Computed values

Compound, Space group, Case, Theory, Remark, Formation energy from the elements [eV atom⁻¹]
AsSb₃Se₆, P2₁/m, "2D sheet, 1 ML", rVV10, -, -0.1
C₃Ca₃Se, P-6m2, -, r2SCAN+D3(BJ)-ATM, -, -0.8
Ba3Zn2Sn2Pb2, Cm, -, HSE06, -, -0.6
ClCsF₆, R-3m, -, PBEsol, -, -1.3
BaCa₇Pb₁₆, Pm, -, PET-MAD-S 1.6 (machine-learned potential), -, -0.4
RuTi₃, Immm, -, PET-OMAD-S (machine-learned potential), -, -0.4
Ag₄BrCl₂I, I-4, -, PET-OMAD-S (machine-learned potential), -, -0.4
NbPdTe₂, P2₁/c, "2D sheet, 1 ML", rev-vdW-DF2, doubtful: it includes the strain energy of another functional's geometry, -0.3
Cl₅Cs₂FIr, I4mm, -, PBEsol, -, -1.5
Ga₂S₄Sb, I4/m, -, AM05, doubtful: it includes the strain energy of another functional's geometry, -0.4
BrCl₅HgInTl, P1, -, SevenNet-l3i5 (machine-learned potential), -, -0.9
CoCuInNb, F-43m, -, r2SCAN, -, 0.0